Simulation summary

Calculations on RbH₂SI in Pmma, #51 with r2SCAN+rVV10 yield an occupation n_4p per Rb atom of 6.0, a barycentre of the filled part of the Rb 4p band referenced to the valence band edge E_v of -9.73 eV, an occupation n_1s per H atom of 0.6, a barycentre of the filled part of the H 1s band referenced to the valence band edge E_v of -5.18 eV, an occupation n_3p per S atom of 4.5 and an occupation n_5p per I atom of 5.7.
Calculations on Mg2RhGa8 in P4/mmm with r2SCAN meta-GGA yield an electric field gradient V_zz at Mg of 0.44 ×10²¹ V/m², a quadrupole asymmetry parameter for magnesium of 0.00, a magnitude of the Mg quadrupole coupling constant of 2.10 MHz and a Mg NQR frequency ν_NQR (highest line) of 0.629 MHz.
With r2SCAN+rVV10 shifted to the HSE06 gap, we obtain for SmErNCl₃ in C2/m, #12 a refractive index in the long-wavelength limit of 2.00, a high-frequency dielectric constant of 3.99, a refractive index n (λ = 589 nm) of 2.05, a static electronic birefringence of 0.064, an optical anisotropy Δn (589 nm) of 0.077 and a ν_d of 27.
Calculations on scandium aluminum molybdenum oxide (Sc₂AlMoO₆) in R3, #146 with r2SCAN+U yield an asymptotic Curie temperature of -31 K.
Calculations on NiPtCuIn in F-43m with r2SCAN meta-GGA yield a volume-normalized absorption cross section of a small nanosphere in water (400–700 nm) of 23 μm²/μm³ and a volume-normalized absorption cross section of a small nanosphere in water (700–1350 nm) of 6.6 μm²/μm³.
Calculations on Ba₄La₄Cu₄O₉(BO₃)₃ in Pmm2, #25 with r2SCAN meta-GGA yield a J_s of 0.004 T and a spin polarization at the Fermi level of -19 %.
Calculations on CsTlHfF6 in P312 with r2SCAN meta-GGA yield a heat of formation of -3.40 eV atom⁻¹.
With r2SCAN+rVV10 shifted to the HSE06 gap, we obtain for CdInAlTeSe₃ in P1, #1 a refractive index in the long-wavelength limit of 2.59, a high-frequency dielectric constant of 6.70, a refractive index n (λ = 589 nm) of 2.88, a static electronic birefringence of 0.076, an optical anisotropy Δn (589 nm) of 0.188 and a direct absorption edge (α = 1 μm⁻¹) of 2.26 eV.